Simulation summary

Q: What does r²SCAN+rVV10 give for monoclinic (P21/c) ZrO2 with Lu on 6.25% of the cation sites and compensating vacancies on 1.56% of the O sites (clamped to the polar phase's (111) plane at +2% biaxial strain, in its own lowest orientation, one quasi-random Zr30Lu2O63 cell)?
A: The unit-cell volume per cation site is 34.17 Å³ and the (σxx + σyy)/2 with z along the plane normal, tensile positive is -1.9 GPa.

Task: estimate the r²SCAN+rVV10 result for polar orthorhombic (Pca21) Hf0.5Zr0.5O2 with La on 12.5% of the cation sites, Si on 6.25% of the cation sites and compensating vacancies on 3.12% of the O sites (stress-free, one quasi-random Hf13Zr13La4Si2O62 cell).
Answer: unit-cell volume per cation site 35.03 Å³ and average anion off-centring along the polar direction, relative to the fluorite sites 0.219 Å

Task: estimate the r²SCAN+rVV10 result for t-phase HfO2 (space group P42/nmc) (film constrained in plane to the (111) net of the polar phase, biaxially strained by 0%, in its own energetically favored orientation).
Answer: unit-cell volume per cation site 32.97 Å³ and (σxx + σyy)/2 with z along the plane normal, tensile positive -0.1 GPa

Q: What does r²SCAN+rVV10 give for polar o-HfO2 with 6.25% of the cations replaced by Sr, placed by filling adjacent cation planes normal to its b axis in turn, and 3.12% of the O sites vacant for compensation (no applied stress, Hf30Sr2O62 supercell, polarization reversed uniformly by way of the tetragonal phase) (remark: the tetragonal structure is no minimum here, so the path may pass by others)?
A: The volume per cation site (TS) is 33.64 Å³ and the calculated band gap Eg (at the transition state) is 3.95 eV.

Task: estimate the r²SCAN+rVV10 result for wurtzite ZnO with 50% Mg on the cation sublattice, the Mg atoms filling neighboring basal planes in turn (zero stress, Zn24Mg24O48 supercell, homogeneous polarization switching via the layered hexagonal phase).
Answer: volume per cation site (TS) 22.71 Å³, c/a (TS) 1.367 and calculated band gap Eg (at the transition state) 2.31 eV

Task: estimate the r²SCAN+rVV10 result for polar orthorhombic (Pca21) Hf0.5Zr0.5O2 with Sc on 6.25% of the cation sites and compensating vacancies on 1.56% of the O sites (clamped to the polar phase's (111) plane at -1% biaxial strain, in its own lowest orientation, one quasi-random Hf15Zr15Sc2O63 cell).
Answer: unit-cell volume per cation site 33.14 Å³ and (σxx + σyy)/2 with z along the plane normal, tensile positive -3.8 GPa

Task: estimate the r²SCAN+rVV10 result for B-doped rocksalt GaN with 2.08% of the cation sites substituted (stress-free, Ga47BN48 SQS supercell, one configuration).
Answer: unit-cell volume per cation site 18.70 Å³

Q: What does r²SCAN+rVV10 give for Zn/Hf co-doped rocksalt GaN with 25% Zn and 25% Hf on the cation sites (stress-free, Ga24Zn12Hf12N48 SQS supercell, one configuration)?
A: The unit-cell volume per cation site is 20.57 Å³.

Task: estimate the r²SCAN+rVV10 result for wurtzite GaN alloyed with Zn and Ta at 16.7% and 8.33% of the cation sites, respectively (zero external stress, single Ga36Zn8Ta4N48 SQS cell, lowest-lying free (unconstrained) switching path found, 48-f.u. cell).
Answer: volume per cation site (TS) 23.84 Å³, c/a (TS) 1.634 and calculated band gap Eg (at the transition state) 1.75 eV

Task: estimate the r²SCAN+rVV10 result for t-Hf0.25Zr0.75O2:Sc (P42/nmc) with 6.25% Sc on the cation sublattice and 1.56% charge-compensating V_O on the O sublattice (stress-free, Zr23Hf7Sc2O63 SQS supercell, one configuration).
Answer: unit-cell volume per cation site 33.23 Å³

Task: estimate the r²SCAN+rVV10 result for wurtzite AlN alloyed with Be and Si at 12.5% and 12.5% of the cation sites, respectively (stress-free, Al36Be6Si6N48 SQS supercell, one configuration).
Answer: unit-cell volume per cation site 19.78 Å³, lattice constant ratio (c/a) 1.605 and ⟨u⟩ 0.3815

Q: What does r²SCAN+rVV10 give for Ti-doped tetragonal Hf0.5Zr0.5O2 (P42/nmc) with 6.25% of the cation sites substituted (epitaxial constraint: polar phase (111), biaxial strain +1%, orientation of lowest energy for this phase, 1 SQS, Hf15Zr15Ti2O64) (remark: the tetragonal cell is distorted, and is tetragonal only on average)?
A: The unit-cell volume per cation site is 33.35 Å³ and the (σxx + σyy)/2 with z along the plane normal, tensile positive is -0.5 GPa.

Task: estimate the r²SCAN+rVV10 result for wurtzite Al0.67Sc0.33N with 8.33% Ga on the cation sublattice ((0001) film, in-plane biaxial strain +2%, a single quasi-random Al28Sc16Ga4N48 configuration).
Answer: unit-cell volume per cation site 23.47 Å³, lattice constant ratio (c/a) 1.466, ⟨u⟩ 0.4068 and (σxx + σyy)/2 with z along the plane normal, tensile positive 5.3 GPa

Q: What does r²SCAN+rVV10 give for wurtzite GaN alloyed with Ca and Zr at 8.33% and 8.33% of the cation sites, respectively (stress-free, Ga40Ca4Zr4N48 SQS supercell, one configuration)?
A: The unit-cell volume per cation site is 24.14 Å³, the lattice constant ratio (c/a) is 1.600 and the ⟨u⟩ is 0.3819.

Q: What does r²SCAN+rVV10 give for antipolar orthorhombic (Pbca) Hf0.5Zr0.5O2 with Gd on 6.25% of the cation sites and compensating vacancies on 1.56% of the O sites (clamped to the polar phase's (001) plane at -2% biaxial strain, in its own lowest orientation, one quasi-random Hf15Zr15Gd2O63 cell)?
A: The unit-cell volume per cation site is 33.71 Å³ and the (σxx + σyy)/2 with z along the plane normal, tensile positive is 0.0 GPa.

Task: estimate the r²SCAN+rVV10 result for orthorhombic Pca2_1 Hf0.5Zr0.5O2 doped with Sn on 6.25% of the cation sites, with uncompensated vacancies on 1.56% of the O sites (fully relaxed, one Hf15Zr15Sn2O63 SQS, uniform shift-across (SA) switching path through Pbcm, O passing through the cation planes).
Answer: volume per cation site (TS) 32.73 Å³ and calculated band gap Eg (at the transition state) 3.10 eV

Task: estimate the r²SCAN+rVV10 result for monoclinic P21/c ZrO2 with 6.25% cation-site Y doping and 1.56% of O sites vacant for charge compensation (epitaxial constraint: polar phase (111), biaxial strain +2%, orientation of lowest energy for this phase, 1 SQS, Zr30Y2O63).
Answer: unit-cell volume per cation site 34.33 Å³ and (σxx + σyy)/2 with z along the plane normal, tensile positive -2.2 GPa

Q: What does r²SCAN+rVV10 give for Al0.67Sc0.33N in the NaCl (B1) structure with 6.25% silicon on the metal sites and compensating metal vacancies on 2.08% of them (stress-free, Al28Sc16Si3N48 SQS supercell, one configuration)?
A: The unit-cell volume per cation site is 18.59 Å³.

Q: What does r²SCAN+rVV10 give for polar Pca2₁ HfO2 containing Ca on 6.25% of cation sites together with compensating O-site vacancies on 3.12% of O sites ((001) film, in-plane biaxial strain 0%, a single quasi-random Hf30Ca2O62 configuration)?
A: The unit-cell volume per cation site is 33.46 Å³, the average anion off-centring along the polar direction, relative to the fluorite sites is 0.268 Å and the (σxx + σyy)/2 with z along the plane normal, tensile positive is 0.1 GPa.

Task: estimate the r²SCAN+rVV10 result for Lu/Ta co-substituted Pca2₁ Hf0.5Zr0.5O2 (Lu on 6.25% of cation sites, Ta on 6.25% of cation sites) (stress-free, Hf14Zr14Lu2Ta2O64 SQS supercell, one configuration).
Answer: unit-cell volume per cation site 33.52 Å³ and average anion off-centring along the polar direction, relative to the fluorite sites 0.287 Å

Task: estimate the r²SCAN+rVV10 result for antipolar Pbca Hf0.5Zr0.5O2 co-doped with 12.5% Al and 6.25% Ti on the cation sublattice and charge-compensated by 3.12% vacancies on the O sublattice (stress-free, Hf13Zr13Al4Ti2O62 SQS supercell, one configuration).
Answer: unit-cell volume per cation site 32.31 Å³

Task: estimate the r²SCAN+rVV10 result for gadolinium- and fluorine-doped tetragonal HfO2 (space group P42/nmc) with Gd on 6.25% of the cation sites and F on 3.12% of the anion sites (stress-free, Hf30Gd2O62F2 SQS supercell, one configuration) (remark: the tetragonal cell is distorted, and is tetragonal only on average).
Answer: unit-cell volume per cation site 33.60 Å³

Task: estimate the r²SCAN+rVV10 result for wurtzite Ga0.75Sc0.25N with 50% Al on the cation sublattice (zero external stress, single Al24Sc12Ga12N48 SQS cell, concerted ferroelectric switching via layered hexagonal geometry).
Answer: volume per cation site (TS) 21.78 Å³, c/a (TS) 1.278 and calculated band gap Eg (at the transition state) 2.42 eV

Q: What does r²SCAN+rVV10 give for tetragonal (P42/nmc) Hf0.5Zr0.5O2 doped with Al on 6.25% of the cation sites, with compensating vacancies on 1.56% and uncompensated vacancies on 3.12% of the O sites (stress-free, Hf15Zr15Al2O61 SQS supercell, one configuration)?
A: The unit-cell volume per cation site is 32.81 Å³.